Simulation summary

polar orthorhombic (Pca21) HfO2 with Zr on 25% of the cation sites, with the dopants filling adjacent cation planes in turn, normal to the polar phase's b axis, stress-free, Hf24Zr8O64 cell, single domain, axis 1 the long one and 3 along the polarization as counted from fluorite | DFT (LDA) (remark: not checked against measurements) | piezoelectric constant d33 -2.8 pm/V | piezoelectric constant d31 -1.2 pm/V | piezoelectric constant d32 -2.0 pm/V | piezoelectric constant d15 -1.7 pm/V | piezoelectric constant d24 7.7 pm/V | piezoelectric constant d33,f of a clamped film (along c) -3.93 pm/V
polar orthorhombic (Pca21) HfO2 with La on 12.5% of the cation sites and Ta on 12.5% of the cation sites, stress-free, one quasi-random Hf24La4Ta4O64 cell, single domain, axis 1 the long one and 3 along the polarization as counted from fluorite | DFT (LDA) (remark: not checked against measurements; uncertain, as one strain is very soft) | piezoelectric constant d33 -6.2 pm/V | piezoelectric constant d31 -2.7 pm/V | piezoelectric constant d32 0.0 pm/V | piezoelectric constant d15 -2.4 pm/V | piezoelectric constant d24 10.3 pm/V
polar orthorhombic HfO2 (space group 29) with cation-site Ni at 9.38% and compensating O vacancies on 4.69% of the O sublattice, σ = 0, Hf29Ni3O61 SQS (one configuration), monodomain, direction 1 = longest axis, direction 3 = +P defined from the fluorite structure | DFT-PBEsol (remark: not checked against measurements; the gap is narrow, which makes responses unsure) | piezoelectric constant d33 -1.9 pm/V | piezoelectric constant d31 -0.3 pm/V | piezoelectric constant d32 -1.3 pm/V | piezoelectric constant d15 0.6 pm/V | piezoelectric constant d24 16.0 pm/V | piezoelectric constant d33,f of a clamped film (along c) -2.53 pm/V
polar orthorhombic (Pca21) ZrO2 with Ce on 25% of the cation sites, stress-free, one quasi-random Zr24Ce8O64 cell, single domain, axis 1 the long one and 3 along the polarization as counted from fluorite | DFT-PBEsol (remark: not checked against measurements; the polar phase is strongly distorted; functionals disagree widely) | piezoelectric constant d33 -1.6 pm/V | piezoelectric constant d33,f of a clamped film (along c) 0.74 pm/V
Ce-doped polar orthorhombic HfO2 (Pca2₁) with Ce on 12.5% of cation sites, σ = 0, Hf28Ce4O64 SQS (one configuration), monodomain, direction 1 = longest axis, direction 3 = +P defined from the fluorite structure | DFT-PBEsol (remark: not checked against measurements) | piezoelectric constant d33 -2.6 pm/V | piezoelectric constant d31 -2.3 pm/V | piezoelectric constant d32 -1.6 pm/V | piezoelectric constant d15 -1.9 pm/V | piezoelectric constant d24 8.1 pm/V | piezoelectric constant d33,f of a clamped film (along c) -3.93 pm/V
GaN (wurtzite), Sc content 16.7% of all cation sites, adjacent basal planes filled in turn by Sc, Ga40Sc8N48 supercell, zero stress, monodomain | DFT-PBEsol (remark: the same calculation in r2SCAN+rVV10 missed its lab check) | piezoelectric constant d33 3.7 pm/V | piezoelectric constant d31 -1.8 pm/V | piezoelectric constant d15 -4.8 pm/V | piezoelectric constant d33,f of a clamped film (along c) 2.57 pm/V
wurtzite-phase Al0.83Sc0.17N in which 4.17% vacancies on the cation sublattice are compensated by 4.17% vacancies on the nitrogen sublattice, zero pressure, one Al38Sc8N46 SQS, single-domain state | DFT-r2SCAN | piezoelectric constant d33 15.2 pm/V | piezoelectric constant d31 -5.4 pm/V | piezoelectric constant d15 -2.6 pm/V | piezoelectric constant d33,f of a clamped film (along c) 9.73 pm/V
wurtzite GaN with Mg on 33.3% of the cation sites and Nb on 16.7% of the cation sites, stress-free, one quasi-random Ga24Mg16Nb8N48 cell, single domain | r2SCAN+rVV10 (remark: this method missed its lab check) | piezoelectric constant d33 13.6 pm/V | piezoelectric constant d31 -4.7 pm/V | piezoelectric constant d15 -2.7 pm/V | piezoelectric constant d33,f of a clamped film (along c) 8.92 pm/V
polar orthorhombic (Pca21) ZrO2 with Gd on 6.25% of the cation sites, Si on 3.12% of the cation sites and compensating vacancies on 1.56% of the O sites, stress-free, one quasi-random Zr29Gd2SiO63 cell, single domain, axis 1 the long one and 3 along the polarization as counted from fluorite | DFT (LDA) (remark: not checked against measurements; functionals disagree widely) | piezoelectric constant d33 -2.3 pm/V | piezoelectric constant d33,f of a clamped film (along c) -2.61 pm/V
w-GaN:Nd with Nd at 16.7% of cation sites, zero pressure, one Ga40Nd8N48 SQS, single-domain state | r2SCAN+rVV10 (remark: this method missed its lab check) | piezoelectric constant d33 5.6 pm/V | piezoelectric constant d31 -2.8 pm/V | piezoelectric constant d15 -5.8 pm/V | piezoelectric constant d33,f of a clamped film (along c) 3.49 pm/V
w-Ga0.75Sc0.25N:In with In at 12.5% of cation sites, zero pressure, one Ga30Sc12In6N48 SQS, single-domain state | DFT (LDA) (remark: the same calculation in r2SCAN+rVV10 missed its lab check) | piezoelectric constant d33 10.3 pm/V | piezoelectric constant d31 -4.3 pm/V | piezoelectric constant d15 -4.2 pm/V | piezoelectric constant d33,f of a clamped film (along c) 6.19 pm/V
C-doped polar orthorhombic ZrO2 (Pca2₁) with C on 3.12% of cation sites, σ = 0, Zr31CO64 SQS (one configuration), monodomain, direction 1 = longest axis, direction 3 = +P defined from the fluorite structure | r2SCAN+rVV10 (remark: not checked against measurements) | piezoelectric constant d33 -1.7 pm/V | piezoelectric constant d31 -2.4 pm/V | piezoelectric constant d32 -3.0 pm/V | piezoelectric constant d15 -2.8 pm/V | piezoelectric constant d24 7.6 pm/V | piezoelectric constant d33,f of a clamped film (along c) -3.43 pm/V
wurtzite GaN with Ca on 6.25% of the cation sites and compensating vacancies on 2.08% of the N sites, stress-free, one quasi-random Ga45Ca3N47 cell, single domain | DFT-r2SCAN (remark: the same calculation in r2SCAN+rVV10 missed its lab check) | piezoelectric constant d33 4.0 pm/V | piezoelectric constant d31 -1.8 pm/V | piezoelectric constant d15 -3.4 pm/V | piezoelectric constant d33,f of a clamped film (along c) 3.00 pm/V
wurtzite AlN:Ca (6.25% of cation sites) with compensating N vacancies (2.08% of N sites), zero pressure, one Al45Ca3N47 SQS, single-domain state | DFT-HSE06 (remark: the same calculation in r2SCAN+rVV10 missed its lab check) | piezoelectric constant d33 9.5 pm/V | piezoelectric constant d31 -2.5 pm/V | piezoelectric constant d15 -3.2 pm/V | piezoelectric constant d33,f of a clamped film (along c) 8.00 pm/V
w-AlN:Y with Y at 16.7% of cation sites, zero pressure, one Al40Y8N48 SQS, single-domain state | DFT-HSE06 (remark: the same calculation in r2SCAN+rVV10 missed its lab check) | piezoelectric constant d33 9.9 pm/V | piezoelectric constant d31 -4.2 pm/V | piezoelectric constant d15 -3.9 pm/V | piezoelectric constant d33,f of a clamped film (along c) 6.38 pm/V
Mg-Hf co-doped wurtzite AlN with 12.5% Mg and 12.5% Hf on the cation sites, zero pressure, one Al36Mg6Hf6N48 SQS, single-domain state | DFT-PBEsol (remark: the same calculation in r2SCAN+rVV10 missed its lab check) | piezoelectric constant d33 18.5 pm/V | piezoelectric constant d31 -6.6 pm/V | piezoelectric constant d15 -2.9 pm/V | piezoelectric constant d33,f of a clamped film (along c) 11.42 pm/V
polar orthorhombic (Pca21) ZrO2 with La on 3.12% of the cation sites and F on 1.56% of the anion sites, σ = 0, Zr31LaO63F SQS (one configuration), monodomain, direction 1 = longest axis, direction 3 = +P defined from the fluorite structure | DFT (LDA) (remark: not checked against measurements) | piezoelectric constant d33 -3.8 pm/V | piezoelectric constant d31 -0.9 pm/V | piezoelectric constant d32 -2.6 pm/V | piezoelectric constant d15 -2.1 pm/V | piezoelectric constant d24 9.3 pm/V | piezoelectric constant d33,f of a clamped film (along c) -5.04 pm/V
orthorhombic Pca2_1 Hf0.5Zr0.5O2 with Gd and Ce on 6.25% and 3.12% of the cation sites and compensating V_O on 1.56% of the O sites, σ = 0, Zr15Hf14Gd2CeO63 SQS (one configuration), monodomain, direction 1 = longest axis, direction 3 = +P defined from the fluorite structure | r2SCAN+rVV10 (remark: not checked against measurements) | piezoelectric constant d33 -2.5 pm/V | piezoelectric constant d31 -1.3 pm/V | piezoelectric constant d32 -3.0 pm/V | piezoelectric constant d15 -1.6 pm/V | piezoelectric constant d24 8.0 pm/V | piezoelectric constant d33,f of a clamped film (along c) -3.90 pm/V
Li-B co-doped wurtzite ZnO with 8.33% Li and 8.33% B on the cation sites, zero pressure, one Zn40Li4B4O48 SQS, single-domain state | r2SCAN+rVV10 (remark: this method missed its lab check) | piezoelectric constant d33 13.4 pm/V | piezoelectric constant d31 -6.0 pm/V | piezoelectric constant d15 -12.2 pm/V | piezoelectric constant d33,f of a clamped film (along c) 7.78 pm/V
Mg-Ti co-doped wurtzite AlN with 25% Mg and 25% Ti on the cation sites, zero pressure, one Al24Mg12Ti12N48 SQS, single-domain state | DFT-HSE06 (remark: the same calculation in r2SCAN+rVV10 missed its lab check) | piezoelectric constant d33 16.0 pm/V | piezoelectric constant d31 -5.7 pm/V | piezoelectric constant d15 -1.8 pm/V | piezoelectric constant d33,f of a clamped film (along c) 9.40 pm/V
polar orthorhombic HfO2 (No. 29) with 3.12% of the anions replaced by N and 1.56% of the O sites vacant to balance charge, zero stress, Hf32O61N2 supercell, single domain, axis 1 ∥ long axis, axis 3 ∥ P (fluorite reference) | DFT (LDA) (remark: not checked against measurements) | piezoelectric constant d33 -1.8 pm/V | piezoelectric constant d31 -1.2 pm/V | piezoelectric constant d32 -1.8 pm/V | piezoelectric constant d15 -1.1 pm/V | piezoelectric constant d24 7.6 pm/V | piezoelectric constant d33,f of a clamped film (along c) -2.82 pm/V
wurtzite ZnS with Mg on 8.33% of the cation sites, stress-free, one quasi-random Zn44Mg4S48 cell, single domain | DFT-PBEsol (remark: not checked against measurements) | piezoelectric constant d33 2.6 pm/V | piezoelectric constant d31 -1.6 pm/V | piezoelectric constant d15 -4.2 pm/V | piezoelectric constant d33,f of a clamped film (along c) 1.55 pm/V
w-Al0.67Sc0.33N:B with B at 2.08% of cation sites, zero pressure, one Al31Sc16BN48 SQS, single-domain state | r2SCAN+rVV10 (remark: this method missed its lab check) | piezoelectric constant d33 24.1 pm/V | piezoelectric constant d31 -8.7 pm/V | piezoelectric constant d15 -2.4 pm/V | piezoelectric constant d33,f of a clamped film (along c) 12.86 pm/V
w-GaN:Fe with Fe at 25% of cation sites, zero pressure, one Ga36Fe12N48 SQS, single-domain state | DFT-r2SCAN (remark: the same calculation in r2SCAN+rVV10 missed its lab check; the gap is narrow, which makes responses unsure; an electronic state is unsure) | piezoelectric constant d33 3.1 pm/V | piezoelectric constant d31 -1.6 pm/V | piezoelectric constant d15 -2.5 pm/V | piezoelectric constant d33,f of a clamped film (along c) 2.12 pm/V
wurtzite Al0.67Sc0.33N with Be on 8.33% of the cation sites and O on 8.33% of the anion sites, zero pressure, one Al28Sc16Be4N44O4 SQS, single-domain state | DFT-r2SCAN (remark: the same calculation in r2SCAN+rVV10 missed its lab check; uncertain, as one strain is very soft; functionals disagree widely) | piezoelectric constant d33 20.1 pm/V
w-AlN:Er with Er at 33.3% of cation sites, zero pressure, one Al32Er16N48 SQS, single-domain state | r2SCAN+rVV10 (remark: this method missed its lab check) | piezoelectric constant d33 16.7 pm/V | piezoelectric constant d31 -7.1 pm/V | piezoelectric constant d15 -4.6 pm/V | piezoelectric constant d33,f of a clamped film (along c) 9.02 pm/V
Zn-Nb co-doped wurtzite GaN with 25% Zn and 12.5% Nb on the cation sites, zero pressure, one Ga30Zn12Nb6N48 SQS, single-domain state | DFT (LDA) (remark: the same calculation in r2SCAN+rVV10 missed its lab check) | piezoelectric constant d33 5.8 pm/V | piezoelectric constant d31 -2.5 pm/V | piezoelectric constant d15 -3.2 pm/V | piezoelectric constant d33,f of a clamped film (along c) 3.94 pm/V
Ca-Ge co-doped wurtzite AlN with 12.5% Ca and 12.5% Ge on the cation sites, zero pressure, one Al36Ca6Ge6N48 SQS, single-domain state | DFT-PBEsol (remark: the same calculation in r2SCAN+rVV10 missed its lab check) | piezoelectric constant d33 7.0 pm/V | piezoelectric constant d31 -3.0 pm/V | piezoelectric constant d15 -4.4 pm/V | piezoelectric constant d33,f of a clamped film (along c) 4.89 pm/V
wurtzite AlN with Sc on 41.7% of the cation sites, with the dopants filling adjacent basal planes in turn, stress-free, Al28Sc20N48 cell, single domain | DFT (LDA) | piezoelectric constant d33 17.9 pm/V | piezoelectric constant d31 -7.2 pm/V | piezoelectric constant d15 -4.8 pm/V | piezoelectric constant d33,f of a clamped film (along c) 8.85 pm/V
w-Al0.67Sc0.33N:B with B at 4.17% of cation sites, zero pressure, one Al30Sc16B2N48 SQS, single-domain state | DFT-HSE06 (remark: the same calculation in r2SCAN+rVV10 missed its lab check) | piezoelectric constant d33 26.0 pm/V | piezoelectric constant d31 -9.4 pm/V | piezoelectric constant d15 -2.1 pm/V | piezoelectric constant d33,f of a clamped film (along c) 13.89 pm/V
wurtzite Al0.67Sc0.33N with Ge on 12.5% of the cation sites and compensating vacancies on 4.17% of the cation sites, stress-free, one quasi-random Al24Sc16Ge6N48 cell, single domain | DFT-r2SCAN (remark: the same calculation in r2SCAN+rVV10 missed its lab check) | piezoelectric constant d33 15.8 pm/V | piezoelectric constant d31 -5.2 pm/V | piezoelectric constant d15 -2.6 pm/V | piezoelectric constant d33,f of a clamped film (along c) 10.45 pm/V
polar orthorhombic HfO2 (space group 29) with cation-site Lu at 12.5% and compensating O vacancies on 3.12% of the O sublattice, σ = 0, Hf28Lu4O62 SQS (one configuration), monodomain, direction 1 = longest axis, direction 3 = +P defined from the fluorite structure | DFT-PBEsol (remark: not checked against measurements) | piezoelectric constant d33 -0.9 pm/V | piezoelectric constant d31 3.1 pm/V | piezoelectric constant d32 -3.6 pm/V | piezoelectric constant d15 5.2 pm/V | piezoelectric constant d24 9.5 pm/V | piezoelectric constant d33,f of a clamped film (along c) -1.17 pm/V